N at the O position neighboring Mg at the Hf position in HfO2 (space group Pca21, No. 29) (charge +2, spin 1/2, on the O site with 3 Hf at a mean 2.10 Å, about C1 symmetry, nucleus: O with 1 N at 1.36 Å, 2 Hf at 2.24 to 2.39 Å and 1 Mg at 2.36 Å, 1.36 Å from the atom with the most spin) was studied in HSE06 (remark: the electron may be partly the host's own), where its isotropic ¹⁷O HFCC equals -18.6 MHz, its axial component of the ¹⁷O hyperfine tensor, (A∥ − A_iso)/2 equals -24.4 MHz, its ¹⁷O quadrupolar coupling constant CQ equals -12.8 MHz, its η_EFG equals 0.46, its Voronoi spin population of the atom equals 0.129 electrons and its PAW-sphere s spin population of the atom equals 0.003 electrons.
P-doped Si3Ge (P-4m2, 1.04% of Si sites substituted, 3.8×10²⁰ cm⁻³) (ordered alloy, periodic array of neutral dopants, site beside 4 Si, at the undoped r2SCAN lattice, site symmetry -42m, no spin-orbit coupling) was studied in r2SCAN (remark: the same calculation in HSE06 missed its lab check; another form is close in energy, and other methods may prefer it; the sampled k-points may miss some valleys), where its EF − EV equals 0.852 eV, its optical m* for n-type carriers equals 0.431 m_e and its unscreened free-carrier plasma energy equals 1.10 eV.
Within harmonic transition-state theory on optB88-vdW//rev-vdW-DF2, I2(a) → 2 I(a) over W(110) (remark: the same calculation in rev-vdW-DF2 missed its lab check on barriers; no saddle, as the path falls straight to the products; a reactant or product has no intact minimum) is found to have a log₁₀(k_−1/s⁻¹), reverse step, per site with θ = 1 for each reacting adsorbate, T = 300 °C of -10.4.
Within r2SCAN, CdTe (space group F-43m) (in shear on (001) along [110], other stresses relaxed) is found to have a strain perpendicular to the slip plane at a shear strain of 21% of 3.6 %, a strain perpendicular to the slip plane at a shear strain of 24.5% of 4.6 %, a strain perpendicular to the slip plane at a shear strain of 28% of 5.7 %, a strain perpendicular to the slip plane at a shear strain of 31.5% of 6.9 %, a strain perpendicular to the slip plane at a shear strain of 33.7% of 7.7 % and a strain perpendicular to the slip plane at a shear strain of 35% of 8.1 %.
Within RPBE//rev-vdW-DF2, the reaction RhCl(CO)* → Rh(CO)* + Cl* on Rh(100) (remark: this method puts whole depositions too far uphill) is found to have a reaction energy with each species adsorbed separately of 0.22 eV.
An O atom (bonded to 2 In, 1 Ga and 1 Zn at 1.94 to 2.43 Å) in amorphous multicomponent oxide with In, Ga and Zn cations in a mole ratio of 4:1:1 (defect-free, quenched sample 5) was studied in LAK on r2SCAN geometries (remark: such values missed their lab check; a learned potential made the glass), where its ¹⁷O quadrupole coupling constant (C_Q) equals -2.31 MHz.
the reaction 3 Zn(C2H5)2(g) + MoOCl3(g) → Mo(s) + 3 Zn(C2H5)Cl(g) + 5/2 C2H4(g) + CO(g) + 5/2 H2(g) was studied in r2SCAN+rVV10//rev-vdW-DF2 (remark: this method missed its lab check, putting depositions too far uphill), where its ΔE_elec of reaction equals 2.03 eV, its Gibbs free energy of reaction at 200 °C and 1 bar partial pressure of each gas equals -1.64 eV, its Gibbs free energy of reaction at 300 °C and 1 bar partial pressure of each gas equals -2.27 eV and its Gibbs free energy of reaction at 400 °C and 1 bar partial pressure of each gas equals -2.90 eV.
Within transition-state theory on HSE06-D3(BJ)//r2SCAN+rVV10, the reaction O-WF5* + H2O → O-WF4(OH)* + HF (co-reactant's ligand exchange; following O-H* + WF6 → O-WF5* + HF; the grafted W is bonded to one O of the surface) on hydroxylated α-phase Al2O3(0001) at 15.3 bridging OH per nm² (1.37 nm² cell) (remark: r2SCAN+rVV10 missed its lab check on barriers) is found to have a base-10 logarithm of the forward reaction rate (s⁻¹ per vacant site) for the gaseous reactant at 1 Torr and 100 °C of -4.7, a base-10 logarithm of the forward reaction rate (s⁻¹ per vacant site) for the gaseous reactant at 1 Torr and 200 °C of -3.6, a base-10 logarithm of the forward reaction rate (s⁻¹ per vacant site) for the gaseous reactant at 1 Torr and 300 °C of -2.8, a base-10 logarithm of the forward reaction rate (s⁻¹ per vacant site) for the gaseous reactant at 1 Torr and 400 °C of -2.3, a log10 k for the surface reaction of the adsorbed reactant (k in s⁻¹, 100 °C) of -2.7 and a log10 k for the surface reaction of the adsorbed reactant (k in s⁻¹, 200 °C) of 0.2.